1. Bi7Sb (Pm), middle pair: r2SCAN shortest distance between the two Sb atoms 4.512 Å
2. Ga8SbAs7 (No. 115), pair in the far arrangement: PBE shortest distance between the two Sb atoms 5.827 Å